First-principles data

Compound & Symmetry & System & Theory & Remark & Result \\
\hline
non-crystalline Ga2O3 & - & Ga atom (bonded to 4 O; 2.89 Å from the defect) at interstitial H (charge -1; as H on metal; nearest metals Ga at 1.6 Å, Ga at 2.0 Å, Ga at 2.7 Å, Ga at 2.9 Å and Ga at 2.9 Å) & DFT (r2SCAN) & such values missed their lab check; a learned potential made the glass; usually not the lowest form at this charge & ⁷¹Ga quadrupole coupling constant (C_Q) -17.0 MHz; EFG asymmetry parameter η 0.70 \\
gas-phase dissociation MnCp(CO)(OH2) → MnCp(CO) + H2O & - & - & ωB97M-V//ωB97X-D3(BJ) & not checked against measurements; a ground state's spin is unsure & energy required to break the bond at T = 0 K 0.30 eV \\
O dangling bond (backed by two Al) near the interface of amorphous Al2O3 on monolayer MoS2 & - & 1.7 Å into the amorphous Al2O3 from interface 1, total charge 0, reaction: O-H + H′2 → O-H′ + HH′ & HISS & one path at one site in one model; an end point may not be fully relaxed; the path dips below its start; not checked against measurements & E_rel of the initial state (ref. charge-neutral passivated site alone and free H2) 0.25 eV \\
isolated Au adatom on F-terminated TiN(111) (a full F monolayer in place of the next N layer) & - & - & r²SCAN+rVV10 & the adatom is metastable, as it's lower once it enters or rearranges the surface; an idealized termination & d_min(adatom–Ti) at the lowest-energy adsorption site 2.66 angstrom; adatom z coordinate at its ground-state site, with the clean surface's topmost atom at z = 0 1.71 angstrom; Bader charge q in the most favorable site -0.40 e; size of the adatom's Hirshfeld spin moment at its lowest-energy binding site 0.04 Bohr magnetons \\
HfZrO4 & Pc & C on O's site next to La on Hf's site, polar orthorhombic phase, Hf and Zr in alternate (001) planes, charge +1, on the O site with 2 Hf at 2.12 to 2.24 Å and 2 Zr at 2.15 to 2.26 Å & DFT (r2SCAN) & - & atoms-in-molecules (AIM) charge of one oxygen atom 4.3 Å from the defect's center -1.32 e; atoms-in-molecules (AIM) charge of one oxygen atom 4.4 Å from the defect's center -1.31 e; atoms-in-molecules (AIM) charge of one oxygen atom 4.6 Å from the defect's center -1.30 e; atoms-in-molecules (AIM) charge of one zirconium atom 4.9 Å from the defect's center 2.67 e; atoms-in-molecules (AIM) charge of one oxygen atom 5.0 Å from the defect's center -1.36 e \\
SiH2Cl2* ⟶ SiH2Cl* + Cl* on a 15.8 nm⁻² Si-precovered, Si-terminated PtSi(011) surface (b < a < c) & - & surface cell area 1.58 nm² & rev-vdW-DF2 & not checked against measurements; the surface itself rearranges; the layer rearranges into a lower form than its reference; the search may have missed a lower arrangement of the layer & ΔEr (each adsorbed species calculated separately) -1.24 eV \\
O vacancy with one H inside, in amorphous InSiO (cation ratio In:Si = 5:1) & - & average for 5 sites, each surrounded by 2 In and 1 Si, Fermi energy at the conduction band edge, chemical potentials set by ½O2 and ½H2 & hybrid DFT (HSE06) & a learned potential made the glass; not checked against measurements & formation energy in charge state +1 3.24 eV \\
oxidation of the Zn–S bond in the ZnS cluster model Zn(OH)(H2O)2-SH by H2O2 in aqueous solution & - & 3 additional explicit water molecules, 1 M etchant, stepwise oxidation & PBE0-D3(BJ)/SMD//B3LYP-D4 & this method missed its lab check; the metal has fewer neighbors than in many solids, so may react far more easily than its film; the metal may hold too few waters; ωB97M-V's barriers on metals are below measured ones & ΔG‡(25 °C, largest rise from reactants or any earlier minimum) 113.2 kJ mol⁻¹; base-10 logarithm of the per-bond Eyring rate in s⁻¹ at 25 °C and an etchant concentration of 1 mol L⁻¹ -7.0 \\
GaAl3P4 & P-43m & Rh replacing Ga, alloy with ordered site occupancies & r²SCAN with HSE06 band edges & - & lower limit of the stable charge states -1 e \\
amorphous In-Ga-Zn oxide (In:Ga:Zn = 2:1:3) & - & Zn atom (bonded to 4 O; 3.19 Å from the defect) at interstitial H (charge -1; as a hydroxyl; nearest metals Ga at 2.3 Å, In at 2.7 Å, Zn at 2.7 Å, In at 2.9 Å and In at 3.0 Å) & DFT (r2SCAN) & such values missed their lab check; a learned potential made the glass; the structure isn't a minimum in HSE06; it may ionize in a larger cell; metals trap two of the electrons, and in HSE06 such forms are almost never as stable as charge +1 & ⁶⁷Zn quadrupolar coupling constant C_Q 22.6 MHz; EFG asymmetry parameter η 0.74 \\
disilicon dinitride oxide (Si2N2O) & - & primary O recoil, Si2N2O-type structure (a > b > c), 2 Si neighbours, 200 atoms, 0 K, knock-on launched ≈3° from one of its bond directions, towards that neighbour, 3° off the nearest bonded-neighbour direction, 84° to the c axis, 0.1 Å impact parameter with the Si atom 1.6 Å ahead, single 51.4 eV recoil & HSE06 on r²SCAN geometries & not checked against measurements & stored energy of the relaxed damage 21.34 eV \\
baddeleyite-type hafnium(IV) oxide & - & S–vacancy defect pair (S_O–V_Hf), charge -1, spin 1/2, on the O site with 3 Hf at a mean 2.08 Å, about C1 symmetry, nucleus: O with 3 Hf at 2.05 to 2.10 Å, 2.76 Å from the atom with the most spin & hybrid DFT (HSE06) & this charge is never the stable one & isotropic ¹⁷O HFCC -6.98 MHz; anisotropic part b of the ¹⁷O hyperfine interaction (A∥ = a_iso + 2b) -1.93 MHz; quadrupolar coupling constant χ of oxygen-17 1.53 MHz; EFG asymmetry parameter η 0.27; atomic spin population (Voronoi partitioning) 0.013 electrons; integrated s spin density inside the atomic PAW sphere 0.001 electrons \\
sapphire (aluminum(III) oxide) & - & Ga–N defect pair (Ga_Al–N_O), charge +2, spin 1/2, about C1 symmetry, nucleus: Al with 5 O at 1.84 to 1.98 Å and 1 N at 1.96 Å, 1.96 Å from the atom with the most spin & DD-PBE0 on HSE06 geometries & - & ²⁷Al quadrupolar coupling constant 4.39 MHz; atomic spin population (Voronoi partitioning) -0.004 electrons \\
the gas-phase abstraction Si(CH3)3(N(CH3)2) + O → Si(CH3)3(N(CH2)(CH3)) + OH & - & - & CCSD(T)//ωB97X-D3(BJ) & - & ΔHr(T = 298 K) -45.1 kJ mol⁻¹ \\
amorphous 1:3:2 indium-gallium-zinc oxide & - & 16 O atoms (those within 4 Å of the defect) at an O vacancy with one H 2.2 Å away (charge -1; as H on metal; the missing O was bonded to 3 Ga; the metals nearest to the vacant site are Ga at 1.6 Å, Ga at 1.6 Å, Ga at 2.5 Å, Ga at 3.2 Å and Ga at 3.3 Å) & DFT (r2SCAN) & not checked against measurements; a learned potential made the glass; metals trap two of the electrons, and in HSE06 such forms are almost never as stable as charge +1; without the cell's charged background, about 0.2 eV higher per unit of positive charge & mean O 1s ΔBE (initial state, same atoms, defective minus defect-free) -0.22 eV \\
IrCp(CO)2 adsorbed on Ir(111) precovered with 7.4 O per nm² & - & surface cell area 1.61 nm² & rev-vdW-DF2 & - & shortest Ir-Ir bond length at the adsorbate/surface interface 2.62 angstrom; shortest interfacial C–Ir bond, adsorbate C to surface Ir 1.96 angstrom; longest Ir–C bond in the adsorbed species 2.29 angstrom; max. C-C bond length (adsorbate) 1.44 angstrom; intra-adsorbate C–O bond length 1.18 angstrom \\
dissociative loss of I from Al(N(CH3)2)3I* to Al(N(CH3)2)3* + I* on Al-terminated ZrAl3(110) of D0₂₃ type & - & - & harmonic transition-state theory on RPBE//rev-vdW-DF2 & - & log10 k_fwd (s⁻¹) at 200 °C 5.9; log10 k_fwd (s⁻¹) at 300 °C 7.1; log10 k_fwd (s⁻¹) at 400 °C 7.9; log10 of the reverse reaction rate per site in s⁻¹ at unit coverages and 300 °C 1.7 \\
the product complex of the gas-phase protolysis PtF6 + PH3 → Pt(PH2)F5 + HF & - & triplet & ωB97M-V//ωB97X-D3(BJ) & not checked against measurements; strong spin-orbit coupling is left out & ΔH_298 with respect to the isolated reactants -284.6 kJ mol⁻¹ \\
a-Ta2O5 functionalized with OH at 4.7 groups/nm² & - & Si atom (bonded to N and 3 C) of intact adsorbed SiMe3(NMe2), coverage 0.79 × 10¹⁴ cm⁻² & r²SCAN ΔSCF on r²SCAN+rVV10 geometries & its lab check passed, but had no case like this; one small patch, and a learned potential made the glass; the surface is metastable, as it has a lower form; at best metastable, as a reacted form is lower & binding energy Eb of the silicon 2p3/2 level with respect to the vacuum level of the surface without adsorbates (calibrated to one measured line) 105.24 eV \\
O vacancy in the near-interface region of amorphous Al2O3 on a single WSe2 layer & - & 1.7 Å from interface 1 in a-Al2O3, coordinated by 3 Al & HSE06+D3(BJ) & one site in one model & total spin magnetic moment (q = 0) 0.00 Bohr magnetons; shortest Al-Al distance across the vacancy in charge state 0 2.62 angstrom \\
iridium monosilicide (IrSi) & Pnma & vacancy-mediated migration of Ti, Ir-site species + V_Ir pair, cell setting with b < a < c & RPBE on r²SCAN geometries & not checked against measurements & vacancy–solute binding energy, positive for attraction 0.21 eV \\
amorphous Si:H at 10 at.% H concentration (cell composition H12Si108) & - & reaction Si-Si + H2S → Si-SH + H-Si of one molecule with one Si-Si bond, representative site, bond length 2.41 Å, first shell of attacked Si: 4 Si, first shell of leaving Si: 4 Si at 90°, 107°, 118° to the bond & r²SCAN+rVV10 & not checked against measurements; a learned potential made the glass; some cells of the glass have a lower form & reactant complex energy with respect to the isolated molecule and the empty glass 0.36 eV \\
zinc monoxide (ZnO) & - & N–Na defect pair (N_O–Na_Zn), charge -1, spin 1/2, about C3v symmetry, nucleus: Zn with 4 O at 1.97 to 2.00 Å, 2.89 Å from the atom with the most spin & DD-PBE0 on HSE06 geometries & the isotropic part lacks core polarization & ⁶⁷Zn Fermi contact parameter a -5.79 MHz; b(⁶⁷Zn) (hyperfine convention A∥ = a + 2b) 0.47 MHz \\
low-density amorphous InGaZnO4 (5.53 g/cm³) & - & O atom (bonded to 1 In and 3 Zn; 3.16 Å from the defect) at interstitial H (charge +1; as a hydroxyl; nearest metals Ga at 2.3 Å, Zn at 2.4 Å, Zn at 2.5 Å, Zn at 2.5 Å and Ga at 2.9 Å) & DFT (r2SCAN) & such values missed their lab check; a learned potential made the glass & ¹⁷O C_Q 3.24 MHz; EFG asymmetry parameter η 0.86 \\
diffusion of the pair of substitutional Ta and a vacancy on Si sites along the (112)[1-10] symmetric tilt grain boundary in C11b WSi2 & - & - & RPBE & not checked against measurements & segregation energy relative to the same defect in bulk WSi2 (negative = favourable) -2.56 eV \\
rutile SnO2(110), initially clean, with 4.7 adsorbed H per nm² & - & reaction H(g) → H(surface), 1.29 nm² surface cell & r²SCAN+rVV10 & not checked against measurements; a rebuilt layer, which a real surface needn't reach; electrons probably enter the slab's conduction band, so it's sensitive to the cell and method; sensitive to the slab's thickness & avg. reaction energy, zero to current coverage -3.14 eV \\
amorphous 2:3:1 indium-gallium-zinc oxide & - & Ga atom (bonded to 5 O at 1.88 to 1.98 Å), pristine, quenched model 4 & HSE06 on r²SCAN geometries & such values missed their lab check; a learned potential made the glass & ⁷¹Ga quadrupole coupling constant (C_Q) 15.9 MHz \\
clean (10-10) facet of AlN & - & ordered monolayer of the phosphonic acid C11H23O3P (R-PO(OH)2 → RPO3H* + H*, R = undec-10-enyl, H* on a surface anion), molecular coverage 2.59 nm⁻², 2 per periodic cell & BEEF-vdW on rev-vdW-DF2 geometries & not checked against measurements; protons moved, so the layer isn't quite the equation's product & monolayer formation energy per molecule from the uncoated substrate and the vapor (negative values favorable) -6.84 eV \\
the gas-phase dissociative ionization e⁻ + Ge(MeCp)2 → Ge(MeCp)⁺ + MeCp + 2 e⁻ & - & - & ωB97M-V//ωB97X-D3(BJ) & not checked against measurements & reaction threshold energy from thermochemistry at 0 K 7.52 eV \\
non-crystalline Ga-Zn oxide of metal composition Ga:Zn = 1:2 & - & O atom (bonded to 4 Zn; 3.12 Å from the defect) at an O vacancy holding one H (charge -1; as H on metal; the missing O was bonded to 4 Zn; nearest metals Zn at 1.8 Å, Zn at 1.8 Å, Zn at 2.0 Å, Zn at 2.2 Å and Ga at 3.1 Å) & DFT (r2SCAN) & not checked against measurements; a learned potential made the glass; it may ionize in a larger cell; metals trap two of the electrons, and in HSE06 such forms are almost never as stable as charge +1; without the cell's charged background, about 0.2 eV higher per unit of positive charge; with the core hole its sign may differ & initial-state ΔBE(O 1s) vs. the O mean in the defect-free film 0.08 eV; O 1s binding energy shift without final-state effects, relative to the same atom in the absence of the defect -0.04 eV \\
non-crystalline In-Ga oxide of metal composition In:Ga = 1:1 & - & O atom (bonded to 3 Ga; 3.40 Å from the defect) at interstitial H (charge +1; as a hydroxyl; nearest metals Ga at 2.4 Å, Ga at 2.7 Å, In at 2.8 Å, In at 2.8 Å and In at 2.8 Å) & LAK on r²SCAN geometries & such values missed their lab check; a learned potential made the glass & ¹⁷O C_Q 5.64 MHz \\
NiSi & Pnma & dissolved Cr, rich limits set by the pure elements or spontaneous vacancies, ignoring other compounds & optB86b-vdW on r²SCAN geometries & not checked against measurements & activation energy for interstitial diffusion at equilibrium under Ni-rich conditions, referenced to the most stable site 3.41 eV; activation energy for interstitial diffusion at equilibrium under Si-rich conditions, referenced to the most stable site 4.27 eV \\